When acac/Ru(0001) (1.59 nm² cell, acac: acetylacetonate) is calculated with r²SCAN+rVV10//rev-vdW-DF2 (remark: not checked against measurements; a forced packing, past saturation), the average formation energy per adsorbate at a coverage of 5.0 nm⁻², relative to gas-phase CH4, H2O and H2 is 5.39 eV.

We ran r2SCAN on the hydrogen–vacancy complex (H_i–V_Ga) in CuAu-I ordered In0.5Ga0.5As (space group P-4m2) (atomically ordered alloy, global-minimum geometry for each charge state q) (remark: not checked against measurements) and found that its algebraically smallest eigenvalue of P_ij, the elastic dipole tensor, in the 0 charge state (positive if the crystal expands) is -4.2 eV, its P_2 (q = 0), elastic dipole tensor eigenvalue with P_1 ≤ P_2 ≤ P_3 (positive for expansion) is -3.8 eV and its elastic dipole tensor, max. principal value (q = 0, > 0 for expansion) is 0.9 eV.

We ran r²SCAN+rVV10 on the reaction Si3H8(g) → Si2H5* + SiH3* (dissociative adsorption) at two neighbouring rebonded atoms at a step's foot (bare Si and bare Si) on H-covered Si(001)-(2×1) with rebonded SB step edges, apart from the reacting sites (surface supercell of 4.73 nm²) (remark: this method missed its lab check on barriers; a barrierless path may exist) and found that its activation energy with respect to the adsorbed reactant is 0.24 eV, its transition-state energy relative to the separated reactants is -0.29 eV, its activation energy of the reverse reaction is 2.53 eV and its overall energy barrier (largest rise from any state to a later one) is 0.24 eV.

When gaseous AlHCl (name: chlorohydridoaluminium) is calculated with binary-encounter-Bethe (BEB) theory on Hartree-Fock orbitals with an ωB97M-V threshold (remark: not checked against measurements), the electron-impact total ionization cross section (TICS) at 70 eV is 6.95 Å², the electron-impact total ionization cross section (TICS) at 100 eV is 6.42 Å², the electron-impact total ionization cross section (TICS) at 200 eV is 4.73 Å², the electron-impact total ionization cross section (TICS) at 500 eV is 2.61 Å² and the electron-impact total ionization cross section (TICS) at 1000 eV is 1.55 Å².

When Ta on the Al site at the Σ3 (112)[1-10] symmetric tilt grain boundary of CsCl-type RuAl (with 1.15 solute atoms per square nanometre) is calculated with PBEsol + Landauer transport (remark: the same calculation in r2SCAN missed its lab check on pure metals' clean boundaries; may not be converged), the added area-specific resistance vs. the undoped boundary is 0.040 fΩ m², the RA product is 0.662 fΩ m², the R̄ is 47.5 % and the Landauer–Büttiker conductance per unit area is 0.7172 ×10¹⁵ S/m².

When the reaction CH3CH2CH2* → CH3CHCH2* + H* on Si-terminated MnP-type RhSi(011) (axes b < a < c) is calculated with rev-vdW-DF2, the C–H distance in the transition state, breaking bond is 2.01 Å, the absolute value of the transition-state imaginary frequency, frozen slab is 182 cm-1, the net Bader charge of the adsorbate at the transition state is -0.28 e and the ΔZPE‡ (forward) is -0.18 eV.

We ran rev-vdW-DF2 on C2H2* → 2 CH* on Si-terminated Mo5Si3(110) and found that its length of the breaking C-C bond at the TS is 1.96 Å, its absolute value of the transition-state imaginary frequency, frozen slab is 529 cm-1, its net Bader charge of the adsorbate at the transition state is -1.99 e and its ΔZPE‡ (forward) is -0.10 eV.

When the gas-phase reaction e + Zn(O2CH) → Zn⁺ + O2CH + 2e is calculated with ωB97M-V//ωB97X-D3(BJ) (remark: not checked against measurements), the 0 K thermochemical threshold energy is 11.59 eV.

When the gas-phase reaction Ge(OtBu)4 + HF → GeF(OtBu)3 + tBuOH is calculated with PBE0-D3(BJ) (remark: not checked against measurements; the barrier from the reactants' complex may be much higher), the enthalpy of activation, ΔH‡, at T = 298 K for a single step, with separated reactants as the zero of enthalpy is 37.9 kJ/mol and the S(TS) − ΣS(separated reactants) at 298 K and 1 bar, one step is -146 J/(mol K).

When an In atom (neighbours O at 2.08, 2.12, 2.22 and 2.55 Å; H at 1.73 Å; nearest metal Zn at 3.09 Å; 1.73 Å from the defect) at an O vacancy holding two H (charge 0; as two H on metals; the missing O was bonded to 1 In, 1 Ga and 1 Zn; nearest metals Zn at 2.1 Å, In at 2.1 Å, Zn at 2.7 Å, Ga at 3.0 Å and Ga at 3.1 Å) in amorphous InGaZnO4 (cooled at 3 K/ps) is calculated with HSE06 on r²SCAN geometries (remark: such values missed their lab check, which had only other elements; a learned potential made the glass), the ¹¹⁵In quadrupolar coupling constant C_Q is 337 MHz and the quadrupolar asymmetry parameter η_Q is 0.60.

When gaseous [Ga(OEt)]2 is calculated with PBE0-D3(BJ), the Ga-O bond length (central atom to ligand) is 2.013 Å, the IAO charge on the central Ga is 0.38 e, the Bader charge of the central Ga atom is 0.71 e and the distance between the two central atoms is 3.200 Å.

We ran CCSD(T)//ωB97X-D3(BJ) on the gas-phase electron-impact dissociative ionization CFBrI + e⁻ → Br⁺ + CFI + 2e⁻ (remark: not checked against measurements) and found that its 0 K thermochemical threshold energy is 13.64 eV.